compound, case, theory, remark, shortest C(adsorbate)-Ga(surface) bond length [Å], "largest C-H bond length change, adsorbed minus free molecule [Å]"
CH4 on clean β-Ga2O3(010), "molecular adsorption, coverage 0.73 nm⁻²", r²SCAN+rVV10, "the surface is metastable, as it has a lower form", 2.59, 0.015